Computed values

InGa2Al2Sb5 [Cm, monoclinic]; HSE; formation energy -0.25 eV/atom
Y2ScGaN [P4/mmm]; r²SCAN; lattice constant a 4.734 Å; lattice constant c 4.408 Å
Hf2TaS3Se3, vanadium dopant on a Ta site in a sheet, x_V = 25%; vdW-DF-C09 (remark: doubtful); work function 5.22 eV
LiCdPSe4 [I-4], (100) surface, 15.4 Å film; GGA-PBEsol; surface energy 0.24 J/m2
Ga3Al4P7 [R3], neutral Al vacancy (site 1 of 2), 28-atom cell; r²SCAN; mean outward shift of the defect site's first shell of neighbours -0.011 Å; largest shift of a host atom 0.030 Å
Mn3Ge [P63/mmc, hexagonal], (10-11) surface plane, thickness t = 9.0 Å; GGA-PBEsol (remark: doubtful); mean distance to the nearest neighbour 2.417 Å; distance between the film's outermost nuclei 8.172 Å; shortest distance between two atoms 2.347 Å
antiperovskite Cr3PtN, S dopant on a N site, 1 out of 8; PBEsol+DMFT; largest lasting moment of a d shell in the paramagnet 1.135 μB; largest instantaneous moment of a d shell 2.349 μB
Mg3Y3Au2Cu [P-62m, hexagonal]; r²SCAN; formation energy -0.58 eV/atom
stannite CuZn2InS4 [I-42m, tetragonal], (100) surface plane, thickness t = 5.4 Å; HSE (remark: doubtful: it includes the strain energy of another functional's geometry); surface energy 1.49 J/m2
SrNi2Ge2 [I4/mmm, tetragonal], (101) surface plane, thickness t = 15.3 Å; rVV10 (remark: doubtful: it includes the strain energy of another functional's geometry); surface energy 1.07 J/m2
Ir5Pd [P-3m1]; r²SCAN; density of states within about 0.2 eV of the Fermi level 0.989 states/eV per atom
Cr4BiSe8 [R-3m, rhombohedral], neutral interstitial B, supercell size: 26 atoms; HSE12s; net spin moment of the cell 24.34 μB; largest spin moment on one atom 3.561 μB
Cd5STeSe3 [Pm, monoclinic]; PET-OMat-S (machine-learned potential); formation energy -0.58 eV/atom
Zr5TiZn4 [P4/mmm, tetragonal], (110) surface plane, thickness t = 4.6 Å; HSE (remark: doubtful: it includes the strain energy of another functional's geometry); surface energy 1.76 J/m2
ZnAl [P4/nmm, tetragonal], neutral interstitial C, supercell size: 32 atoms; AM05 (remark: doubtful); density of states within about 0.4 eV of the Fermi level 0.316 states/eV per atom
SmMnSi [P4/nmm], (100) surface, 3.9 Å film; GGA-PBEsol; density of states within about 0.2 eV of the Fermi level 3.795 states/eV per atom; spin polarisation near the Fermi level 74.70 %; largest spin moment on one atom 5.689 μB